DFT results

DFT-HSE06 gives normal Zn-O bond near the interface of a-Al2O3 on a-In3GaZn2O8 (0.6 Å into the amorphous In3GaZn2O8 from interface 2, total charge 0, reaction: Zn-O + H2 → Zn-H + H-O) (remark: one path at one site in one model; may include a change elsewhere in the stack; the reactants have a lower arrangement; not checked against measurements) a forward barrier of 0.19 eV and a reaction energy (final less initial state) of -0.98 eV.
DFT-HSE06 gives an O vacancy near the interface of amorphous SiO2 on amorphous InGaZnO4 (0.8 Å into the amorphous InGaZnO4 from interface 1, total charge +2, reaction: among the atoms of H in the O vacancy + H on a nearby anion, a step that breaks In-O, Zn-O, Zn-O, O-H and Si-H and forms Ga-O, In-O, Zn-O, O-H and Si-H) (remark: one path at one site in one model; a more direct path may be much lower; an end point may not be fully relaxed; may include a change elsewhere in the stack; more than one step, with one saddle converged; the path dips below its start; the reactants have a lower arrangement; not checked against measurements) a forward barrier of 0.33 eV.
DFT-r2SCAN predicts that a Si dangling bond (backed by three Si, a model of the Pb1 centre) near the interface of Si4O5N2 on Si(001) (1.0 Å into the Si from interface 2, total charge +1, reaction: Si-H + H in a bond of the channel → bare Si + H2) (remark: one path at one site in one model; the H2 is bound to the site; the reactants have a lower arrangement; the same calculation in HSE06 missed its lab check) has a forward barrier of 0.55 eV and a reaction energy (final less initial state) of 0.12 eV.
LC-ωPBE predicts that an unsaturated As bond with As, Ga and In back-bonds, one each, near the interface of Al2O3 on As-terminated In0.5Ga0.5As(001) (1.4 Å into the In0.5Ga0.5As from interface 2, the lower As-terminated (001) face of In0.5Ga0.5As against Al2O3, total charge 0, reaction: among the atoms of As• + HCl, a step that breaks As-H and forms As-H) (remark: one path at one site in one model; a more direct path may be much lower; the dangling bond's spin starts on another atom; not checked against measurements) has a forward barrier of 1.75 eV and a reverse barrier of 1.75 eV.
DFT-r2SCAN gives a Si dangling bond bonded to two C atoms and one N atom near the interface between nitrided SiO2 and 4H-SiC(11-20) (0.6 Å into the 4H-SiC from interface 2, total charge 0, reaction: Si-H + H′2 → Si-H′ + HH′) (remark: one path at one site in one model; the same calculation in HSE06 missed its lab check) a forward barrier of 2.05 eV, a reverse barrier of 2.62 eV and a reaction energy (final less initial state) of -0.56 eV.
r2SCAN+rVV10 gives a regular Zn-O bond near the interface of amorphous HfO2 on amorphous InGaZnO4 (0.4 Å into the amorphous HfO2 from interface 1, total charge 0, reaction: Zn-O + H2O → Zn-OH + H-O) (remark: one path at one site in one model; not checked against measurements) a forward barrier of 1.35 eV, a reverse barrier of 1.49 eV and a reaction energy (final less initial state) of -0.14 eV.
RPBE predicts that a regular Ge-Ge bond near the interface of GeO2 on Ge(001) (1.1 Å into the Ge from interface 1, total charge 0, reaction: Ge-Ge + H2O → Ge-OH + H-Ge) (remark: one path at one site in one model; an end point may not be fully relaxed; not checked against measurements) has a forward barrier of 2.38 eV, a reverse barrier of 0.71 eV and a reaction energy (final less initial state) of 1.68 eV.
r2SCAN+rVV10 gives a Si dangling bond (backed by three N) near the interface of Si3N4 on the polar faces of GaN (1.0 Å into the amorphous Si3N4 from interface 2, the N face, (000-1), of GaN against Si3N4, total charge 0, reaction: Si-H + NH3 → Si-NH2 + H2) (remark: one path at one site in one model; not checked against measurements) a forward barrier of 2.01 eV, a reverse barrier of 1.18 eV and a reaction energy (final less initial state) of 0.83 eV.
RPBE predicts that an O vacancy near the interface of SiO2 on the polar faces of GaN (6.1 Å into the amorphous SiO2 from interface 1, the Ga face, (0001), of GaN against SiO2, total charge 0, reaction: Si-Si + H2O → Si-OH + H-Si) (remark: one path at one site in one model; may include a change elsewhere in the stack; not checked against measurements) has a forward barrier of 1.01 eV, a reverse barrier of 3.49 eV and a reaction energy (final less initial state) of -2.48 eV.
HISS gives O vacancy in the vicinity of the a-InGaZnO4/a-Al2O3 interface (1.4 Å into the amorphous Al2O3 from interface 2, total charge +1, reaction: H in the O vacancy → the vacancy + H on a nearby anion) (remark: one path at one site in one model; may include a change elsewhere in the stack; more than one step, with one saddle converged; not checked against measurements) a forward barrier of 2.52 eV.
r2SCAN+rVV10 gives a near-interface dangling-bond defect on a Si atom bonded to two other Si atoms and one O, in Al-doped HfO2/SiO2 on (001) silicon (0.5 Å into the Si from interface 1, the upper (001) face of Si against SiO2, total charge 0, reaction: Si• + H2 → Si-H + H) (remark: one path at one site in one model; the same calculation in HSE06 missed its lab check) a forward barrier of 0.88 eV.
DFT-r2SCAN gives near-interface O vacancy in Al2O3/Al0.25Ga0.75N(0001) (2.7 Å into the amorphous Al2O3 from interface 1, the Ga face, (0001), of Al0.25Ga0.75N against Al2O3, total charge +1, reaction: H in the O vacancy → the vacancy + H on a nearby anion) (remark: one path at one site in one model; not checked against measurements) a forward barrier of 2.40 eV, a reverse barrier of 0.21 eV and a reaction energy (final less initial state) of 2.20 eV.
DFT-HSE06 predicts that O vacancy in the vicinity of the a-InGa3Zn2O8/a-Al2O3 interface (0.4 Å into the amorphous Al2O3 from interface 2, total charge +2, reaction: H in the O vacancy + H on a nearby anion → the vacancy + H2) (remark: one path at one site in one model; the H2 is bound to the site; an end point may not be fully relaxed; more than one step, with one saddle converged; the path dips below its start; the reactants have a lower arrangement; not checked against measurements) has a forward barrier of 0.58 eV.
DFT-HSE06 predicts that an O dangling bond (backed by one Si) near the interface of SiO2 on Si0.75Ge0.25(001) strained to Si (5.3 Å into the amorphous SiO2 from interface 1, total charge 0, reaction: O-H → bare O + H on a nearby anion) (remark: one path at one site in one model; not checked against measurements) has a forward barrier of 2.92 eV, a reverse barrier of 0.44 eV and a reaction energy (final less initial state) of 2.48 eV.
RPBE predicts that a regular near-interface Si–Si bond in SiO2/Si(001) model 2 (1.9 Å into the Si from interface 1, total charge 0, reaction: Si-Si + H2O → Si-OH + H-Si) (remark: one path at one site in one model; not checked against measurements) has a forward barrier of 1.67 eV, a reverse barrier of 1.90 eV and a reaction energy (final less initial state) of -0.24 eV.
HISS gives vacant N site near the junction of Si2N2O with the (001) surface of Si (4.3 Å into the amorphous Si2N2O from interface 1, total charge +1, reaction: among the atoms of the N vacancy + H2, a step that breaks Si-Si and H-H and forms N-Si, Si-H, Si-H and Si-H) (remark: one path at one site in one model; a more direct path may be much lower; the H2 is bound to the site; not checked against measurements) a forward barrier of 0.14 eV and a reverse barrier of 1.23 eV.